DFT results

SiO2 with an amorphous structure, one HF molecule, at one cell's lowest site, centred 2.58 Å from the nearest atom of the undisturbed glass, closest contact H to O 1.67 Å | PBE0-D3(BJ) on r²SCAN+rVV10 geometries (remark: not checked against measurements; a learned potential made the glass) | solution energy (relative to the free gas, negative if bound) -0.41 eV
an extra Pb atom in amorphous Al2O3, charge +2, Fermi level at mid-gap, mean over cells' lowest sites | PBEsol on r²SCAN geometries (remark: not checked against measurements; a learned potential made the glass; the glass settled further in some cells; this method may prefer other sites) | E_sol (ref. bulk Pb) 1.70 eV | solution energy referenced to the isolated Pb atom -1.64 eV